Calculations on K2Tl3 (I4/mmm) with r2SCAN+D3(BJ)-ATM (remark: doubtful) yield a density of states within about 0.2 eV of the Fermi energy of 0.180 states/eV per atom.

Calculations on TaNbC2 (Cm) (on the lattice of TaNbN2) with PBEsol yield a density of states within about 0.2 eV of the Fermi energy of 0.619 states/eV per atom.

Calculations on XeC2O4F2 (C2/m) (-3% biaxial strain in the (100) plane) with HSE12 (remark: doubtful) yield a hole effective mass (harmonic mean over directions) of 3.656 m0.

With PBEsol, we obtain for SrBaO₂ (P6̄m2) (-1% axial strain in the [112̄0] direction) a static dielectric constant κ of 18.4.